Simulation summary

BEEF-vdW run on NiAgCu₁₂Ge₂ in Imm2, orthorhombic (remark: doubtful: it includes the strain energy of another functional's geometry) finished: energy of mixing ΔE_mix (reference states: AgCu₆Ge and NiCu₆Ge, both in space group P6̄m2) = 0.231 meV atom⁻¹